Calculated properties

intermetallic MoPt6In (space group P4/mmm)
functional: r2SCAN+SOC
magnetic anisotropy constant: 1.43 MJ/m³
magnetic anisotropy energy: 1.1 meV per magnetic atom

protactinium neptunium sulfide (PaNp2S6) (space group Immm)
functional: DFT-HSE06
computed band gap: 0.94 eV

intermetallic Ni3Rh4Ir2 (space group C2/m), Mössbauer hyperfine parameters of 193Ir
functional: DFT-r2SCAN
quadrupole splitting (Ir): 0.67 mm/s
field gradient Vzz (Ir): 4.22 ×10²¹ V/m²
field gradient's asymmetry (Ir): 0.45

KCo2Se2 (space group I4/mmm)
functional: r2SCAN shifted to the HSE06 gap
computed onset above band gap: 0.11 eV
onset of direct absorption at 10 per μm: 1.77 eV
direct absorption at 589 nm: 31 per μm
efficiency of an ideal solar cell 0.5 μm thick by direct absorption: 28.2 %

In4HgP4S (space group R3m)
functional: r2SCAN+rVV10
rms displacement along one axis at 298 K (Hg): 0.171 Å
rms displacement along one axis at 298 K (In): 0.108 Å
rms displacement along one axis at 298 K (P): 0.103 Å
rms displacement along one axis at 298 K (S): 0.122 Å

NASICON Zr2Na4Si3O12
functional: DFT-r2SCAN
electron polaron mass: 1.1 m_e

intermetallic Y10Mg3Ru (space group P6_3/mmc)
functional: DFT-r2SCAN
field gradient Vzz (Mg): -0.38 ×10²¹ V/m²
field gradient's asymmetry (Mg): 0.12
quadrupole coupling size (Mg): 1.83 MHz
highest NQR line (Mg): 0.549 MHz
field gradient Vzz (Ru): 10.2 ×10²¹ V/m²
field gradient's asymmetry (Ru): 0.07

calcium yttrium osmium oxide (Ca2YOsO6) (space group P2_1/c)
functional: DFT-r2SCAN
field gradient Vzz (Os): -3.06 ×10²¹ V/m²
field gradient's asymmetry (Os): 0.94
quadrupole coupling size (Os): 63.7 MHz
highest NQR line (Os): 36.2 MHz

LiSiON (space group Pca21)
functional: DFT-r2SCAN
hole polaron mass: 7.6 m_e

intermetallic La2FeCo2 (space group Immm)
functional: r2SCAN+SOC
magnetic anisotropy constant: 0.60 MJ/m³
magnetic anisotropy energy: 0.13 meV per magnetic atom

scandium protactinium molybdenum oxide (ScPaMoO6) (space group P-31c)
functional: DFT-r2SCAN
Curie temperature: 42 K
mean field temperature: 55 K
Curie Weiss temperature: 55 K
spin wave stiffness: 59 meV Å²
exchange stiffness: 0.41 pJ/m

intermetallic Cu5Au2Ga2 (space group P-1), Mössbauer hyperfine parameters of 197Au
functional: DFT-r2SCAN
quadrupole splitting (Au): 1.39 mm/s
field gradient Vzz (Au): 12.5 ×10²¹ V/m²
field gradient's asymmetry (Au): 0.57

barium rhodium oxide (Ba4RhO) (space group P2/m)
functional: r2SCAN+rVV10
plasma frequency: 1.63 eV
rms Fermi velocity: 2.99 ×10⁵ m/s
resistivity times mean free path: 59.4 ×10⁻¹⁶ Ω m²
lowest plasma frequency: 1.06 eV
highest plasma frequency: 1.90 eV
resistivity times mean free path along best axis: 46.3 ×10⁻¹⁶ Ω m²

intermetallic Zr2Au2Ga3 (space group Cmcm)
functional: DFT-r2SCAN
field gradient Vzz (Au): 15.9 ×10²¹ V/m²
field gradient's asymmetry (Au): 0.20
quadrupole coupling size (Au): 210 MHz
highest NQR line (Au): 106 MHz

thallium strontium ruthenium oxide (TlSr2RuO6) (space group C2/m)
functional: r2SCAN+SOC
orbital moments (spins along [−0.16 1 −0.01], Ru): -0.027 μB
orbital moments (spins along [0.97 0.31 1], Ru): -0.025 μB

C9H6Br3F6N3O4S2 (space group P-1)
functional: r2SCAN+rVV10
mean Bader charge (H): 0.11 e

intermetallic Co3IrPt4 (space group Pmma), Mössbauer hyperfine parameters of 193Ir
functional: DFT-r2SCAN
quadrupole splitting (Ir): -0.87 mm/s
field gradient Vzz (Ir): -5.60 ×10²¹ V/m²
field gradient's asymmetry (Ir): 0.22

intermetallic Ti3Ir2Au3 (space group P-62m), Mössbauer hyperfine parameters of 197Au
functional: DFT-r2SCAN
quadrupole splitting (Au): 2.15 mm/s
field gradient Vzz (Au): 19.7 ×10²¹ V/m²
field gradient's asymmetry (Au): 0.41

intermetallic La2CoCu (space group P2_1/m)
functional: DFT-r2SCAN
mean spins by Hirshfeld partitioning (Co): 1.17 μB

Pd2AuGa8 (space group C2/m)
functional: DFT-r2SCAN
field gradient Vzz (Au): -12.4 ×10²¹ V/m²
field gradient's asymmetry (Au): 0.25
quadrupole coupling size (Au): 164 MHz
highest NQR line (Au): 82.8 MHz

lanthanum gold silicide (La3AuSi3) (space group Imm2), Mössbauer hyperfine parameters of 197Au
functional: DFT-r2SCAN
quadrupole splitting (Au): 3.86 mm/s
field gradient Vzz (Au): 36.4 ×10²¹ V/m²
field gradient's asymmetry (Au): 0.01

In2CdGeAs4 (space group I-42m), Cd-on-In antisite
functional: DFT-HSE06
transition level above valence band (0/-1): 0.02 eV
transition level below conduction band (0/-1): 0.45 eV

Mg2GeSiN4 (space group Pmn2_1), O substituting for N, 2a site at x = 0, y = 0.64, z = 0.65, growth conditions giving the lowest defect formation energy
functional: r2SCAN with HSE06 band edges
formation energy with Fermi level at valence band top (charge +1): -0.60 eV

iron iridium germanide (Fe6IrGe) (space group P4/mmm)
functional: r2SCAN+SOC
magnetic anisotropy constant: -0.72 MJ/m³
magnetic anisotropy energy: -0.075 meV per magnetic atom